an adatom of Ni on free-standing monolayer GeSe (puckered)
functional: rev-vdW-DF2
remark: the same atoms are lower as another defect; its spin or shape changed in this method; such values missed their lab check
transition level above valence band (0/-1): 1.20 eV
transition level below conduction band (0/-1): -0.01 eV
transition level relative to the vacuum level (0/-1): -3.51 eV

ordered Hf0.5Zr0.5O2 in Cmmm, scandium substituting for hafnium (Sc(Hf))
functional: DD-RSH-CAM
remark: less sure for a partly filled d or f shell; a lower state may be missing; the carriers may be the host's own; a charge may not be stable; this method missed its lab check
transition level above valence band (+1/0): 1.04 eV